First-principles data

PET-MAD-S 1.6 (machine-learned potential) gives Ag2HgBi (space group F-43m) (remark: without LO-TO splitting) a maximum zone-center phonon frequency (no LO-TO splitting) of 73 cm^-1.
r²SCAN+D3(BJ) gives mercury(II) hexafluorosilicate (HgSiF₆) (space group P4/mmm) an average DOS within approximately ±0.2 eV of the Fermi level of 0.084 states/eV per atom.
DFT (PBEsol) predicts that InSc₂AlN₄ (space group P4̄m2) has a computed energy gap of 1.75 eV.
DFT (PBE) gives SrPbGe₂O₆ (space group P4/mmm) (remark: doubtful) an average DOS within approximately ±0.2 eV of the Fermi level of 0.011 states/eV per atom.
DFT (PBEsol) predicts that KLaZr₂O₆ (space group P4/mmm) (remark: without LO-TO splitting) has a maximum zone-center phonon frequency (no LO-TO splitting) of 757 cm^-1.
PET-OMAD-S (machine-learned potential) predicts that WMoSSe₃ (space group P3m1) (remark: doubtful: it includes the strain energy of another functional's geometry) has a ΔEf of -0.71 eV/atom.
DFT (PBE) gives thortveitite-type indium disilicate (ε_biax = +2% in the (001) plane, all other strains zero) (remark: doubtful) a harmonic mean of the directional hole effective masses of 4.787 m0.
DFT-LDA gives B2 cobalt monosilicide an atomic volume of 10.1 Å^3/atom.
LAK predicts that HfZrTi2N4 (space group Fmmm) has a computed energy gap of 0.00 eV.
DFT (PBE) predicts that SiGe (space group C2/c) has a computed energy gap of 0.56 eV. When Si0.5Ge0.5 (alloy, amorphous) is measured, the optical gap is 1.43 eV (film, hydrogenated a-Si,Ge:H, about 50 at.% Ge, magnetron sputtered, Tauc plot).
r2SCAN meta-GGA predicts that TlCu2Br3 (space group Cmcm) has a me* of 0.55 m0.
DFT-LDA gives NbWMo₂ (space group P2/m) (biaxial ε∥ = +2%, (001) plane) a computed energy gap of 0.00 eV.
r2SCAN meta-GGA gives CeNi₂Ga₂ (space group I4/mmm) an average DOS within approximately ±0.2 eV of the Fermi level of 1.001 states/eV per atom and a spin polarization around the Fermi energy of 11.01 %.
PET-MAD-S 1.6 (machine-learned potential) gives SnSi₆Ge₇ (space group R3m) ([0001] axis strained by +2%, remaining dimensions unchanged) a strain-induced change in total energy of 3.975 meV/atom and a uniaxial stress σ (positive in tension) of 2.835 GPa.
SevenNet-0 (machine-learned potential) predicts that AlV₃O₆ (space group R3) (remark: without LO-TO splitting) has a maximum zone-center phonon frequency (no LO-TO splitting) of 604 cm^-1.
PET-MAD-S 1.6 (machine-learned potential) gives SnGeS₂ (space group R3̄m) an atomic volume of 22.3 Å^3/atom.